Calculated properties

r²SCAN predicts that Sn3GeO8 [Immm] has a calculated minimum direct energy gap of 1.718 eV.
MACE-MPA-0 (machine-learned potential) gives the (010) monoclinic Ir7Rh3 surface [C2/m] (7.6 Å film) a specific surface energy of 2.7 J m⁻².
AM05 gives the (110) tetragonal Ru5GeSi4 surface [P4/mmm] (6.2 Å film) (remark: doubtful: it includes the strain energy of another functional's geometry) a specific surface energy of 2.1 J m⁻².
r²SCAN predicts that the (010) surface of MgCd2STe2 [Cm] (11.0 Å film) has a conduction band minimum below the vacuum level of 3.7 eV.
PET-OMAD-S (machine-learned potential) gives the (11-20) hexagonal WMoGe2 surface [P-6m2] (9.5 Å film) a specific surface energy of 2.4 J m⁻².
EAM (force field) gives the (001) orthorhombic Ti5Co6Cu surface [Immm] (12.1 Å film) a specific surface energy of 1.8 J m⁻².
r²SCAN gives a (001) slab of NbRhPt3 (about 8 Å thick ({110} on the underlying tetragonal axes), with Ta for the outermost Nb) a near-Fermi-level density of states (DOS, window half-width ≈ 0.2 eV) of 0.749 states/eV per atom.
GGA-PBEsol gives the (101) surface of MoFe4 [I4/m] (7.9 Å film) a magnetic moment per atom of 1.7 μ_B/atom.
GGA-PBEsol predicts that the (110) orthorhombic ZrPdIn2 surface [Cmcm] (8.1 Å film) has a near-Fermi-level density of states (DOS, window half-width ≈ 0.2 eV) of 0.569 states/eV per atom.
MACE-MPA-0 (machine-learned potential) predicts that cubic Zr3SnO8 [P-43m] has a longitudinal wave velocity of the polycrystalline aggregate of 6.743 km s⁻¹, a transverse sound velocity v_t of the polycrystalline aggregate of 2.700 km s⁻¹ and a Debye temperature (elastic) of 401.2 K.
r²SCAN predicts that tetragonal TaCo2Al5 [I4/mmm] has an a of 3.893 Å, a c-axis lattice parameter of 14.24 Å, a crystallographic density D_x of 6.675 g/cc, a mean nearest-neighbor separation of 2.475 Å and a separation of the closest pair of atoms of 2.382 Å.
HSE06 predicts that TiNiO3 [R3c] (remark: not the ground state; doubtful: it includes the strain energy of another functional's geometry) has a formation enthalpy of -2.6 eV atom⁻¹. When TiNiO3 (R-3) is measured, the formation enthalpy is -1201 kJ/mol (298 K).
r²SCAN gives monoclinic In3NPSb [Cm] an a of 13.59 Å, a b-axis length of 4.050 Å and a c-axis lattice parameter of 11.71 Å.
LDA gives monoclinic Ru2IrCo2 [Cm] a near-Fermi-level density of states (DOS, window half-width ≈ 0.4 eV) of 1.383 states/eV per atom, a near-E_F spin polarization of -3.11 % and a highest spin moment of any atom of 0.914 μB.
HSEsol gives cubic Cd3SbBr3 [Pm-3m] a calculated electronic band gap of 0.0 eV.
SevenNet-l3i5 (machine-learned potential) predicts that a Mg-on-P substitution (site 2 of 5) in monoclinic beryllium diphosphide [C2/c] (1 in 32) has a substitution energy E_sub of 1.6 eV.
GAM gives the (100) monoclinic H2V2O5 surface [C2/m] (17.9 Å film) a vacuum work function of 5.2 eV.
r²SCAN predicts that the (001) surface of Ag4Cu [P4/nmm] (19.1 Å film) has a near-Fermi-level density of states (DOS, window half-width ≈ 0.2 eV) of 0.270 states/eV per atom.
r²SCAN+SOC gives an In-on-Ir substitution (site 1 of 3) in tetragonal La2Ir4NiGe3 [P-4m2] (1 in 12) (remark: doubtful: it includes the strain energy of another functional's geometry) a substitution energy E_sub of 1.8 eV.
LDA predicts that the (110) cubic NbIrCuAl surface [F-43m] (8.7 Å film) has a vacuum work function of 4.5 eV.
GGA-PBEsol predicts that rhombohedral Ti3CrN4 [R-3m] has a near-Fermi-level density of states (DOS, window half-width ≈ 0.2 eV) of 0.367 states/eV per atom, a near-E_F spin polarization of -9.33 %, an isotropic shear modulus μ (Hill approximation) of 192.7 GPa, a VRH Young's modulus of 475.3 GPa, an elastic constant C11 of 557.4 GPa and an elastic constant C12 of 166.1 GPa.
HSE06 gives the (110) orthorhombic NbPdSi surface [Pnma] (9.7 Å film) a vacuum work function of 4.2 eV.
GGA-PBEsol gives CuAgHgSiSe2Te2 [Aem2] a volume per atom of 26 Å³/atom.
r²SCAN predicts that monoclinic Ni2AuAgSn4 [C2/m] has an average bond length from Ni to its 8 closest atoms of 2.635 Å.
HISS gives a neutral Pd antisite on the Al site in rhombohedral Pd4In3Al [R3] (32-atom cell) a near-Fermi-level density of states (DOS, window half-width ≈ 0.4 eV) of 0.308 states/eV per atom.
r²SCAN predicts that Cd substituting for B in Mg3BN3 [P4/mmm] (1 in 4) (remark: doubtful) has a substitution energy E_sub of 4.8 eV.
vdW-DF2 gives the (010) monoclinic silver(I) permanganate surface [P21/c] (12.5 Å film) a valence band maximum below the vacuum level of 6.8 eV.
rVV10 gives triclinic InSb3S2Te4 [P1] a B_0 of 24 GPa.
HSE06 predicts that a C-on-N substitution (site 8 of 8) in trigonal W3Mo3Cr2N8 [P3m1] (4.17% C) has a near-Fermi-level density of states (DOS, window half-width ≈ 0.4 eV) of 0.313 states/eV per atom.
r²SCAN predicts that the (100) orthorhombic TaPt2Ni surface [Pmmn] (6.6 Å film) has a mean nearest-neighbor separation of 2.627 Å, a film thickness t from the outermost nuclear positions of 4.404 Å and a separation of the closest pair of atoms of 2.593 Å.
r²SCAN predicts that a neutral Nb antisite on the In site in tetragonal Nb3In [P4/mmm] (32-atom cell) has a mean radial displacement of the defect's first coordination shell (positive outward) of -0.027 Å and a greatest distance moved by any host atom of 0.086 Å.
r²SCAN predicts that a neutral Ir vacancy in Hf5IrNi2 [Fmmm] (32-atom cell) has a near-Fermi-level density of states (DOS, window half-width ≈ 0.4 eV) of 0.959 states/eV per atom.